First-principles data

When C2H2I2 (space group P21/c) is calculated with r2SCAN+rVV10, the I EFG Vzz is 106.67 10²¹ V/m², the I quadrupolar asymmetry parameter ηQ is 0.11 and the ¹²⁷I NQR frequency ν2 (±3/2 ↔ ±5/2) is 531.0 MHz. When BeI2Cl4 (space group P-4) is calculated with r²SCAN, the I EFG Vzz is 199.02 10²¹ V/m², the I quadrupolar asymmetry parameter ηQ is 0.00 and the ¹²⁷I NQR frequency ν2 (±3/2 ↔ ±5/2) is 993.3 MHz. When HI (hydrogen iodide) (space group P-421c) is calculated with r2SCAN+rVV10, the I EFG Vzz is 88.90 10²¹ V/m², the I quadrupolar asymmetry parameter ηQ is 0.15 and the ¹²⁷I NQR frequency ν2 (±3/2 ↔ ±5/2) is 441.7 MHz. We ran r2SCAN+rVV10 on IBrCl (space group C2/m) and found that its I EFG Vzz is 196.44 10²¹ V/m², its I quadrupolar asymmetry parameter ηQ is 0.02 and its ¹²⁷I NQR frequency ν2 (±3/2 ↔ ±5/2) is 980.3 MHz. When LiIO3 (lithium iodate) (space group P63) is calculated with r2SCAN+D4, the I EFG Vzz is -55.01 10²¹ V/m², the I quadrupolar asymmetry parameter ηQ is 0.00 and the ¹²⁷I NQR frequency ν2 (±3/2 ↔ ±5/2) is 274.5 MHz. We ran r2SCAN+rVV10 on CsIF2 (space group R-3m) and found that its I EFG Vzz is 201.15 10²¹ V/m², its I quadrupolar asymmetry parameter ηQ is 0.00 and its ¹²⁷I NQR frequency ν2 (±3/2 ↔ ±5/2) is 1003.9 MHz. We ran r2SCAN+D4 on H5IO3 (space group P21) and found that its I EFG Vzz is 194.27 10²¹ V/m², its I quadrupolar asymmetry parameter ηQ is 0.01 and its ¹²⁷I NQR frequency ν2 (±3/2 ↔ ±5/2) is 969.5 MHz. When GaICl4 (space group C2/c) is calculated with r2SCAN+D4, the I EFG Vzz is 200.09 10²¹ V/m², the I quadrupolar asymmetry parameter ηQ is 0.05 and the ¹²⁷I NQR frequency ν2 (±3/2 ↔ ±5/2) is 998.1 MHz.